Calculations on a two-dimensional structure of 1T-tin diselenide (1-layer) with r2SCAN+rVV10 yield a CBM depth below vacuum of 5.26 eV. Measurements on SnSe2 (P-3m1) find an electron affinity of 5.18 eV (n-type).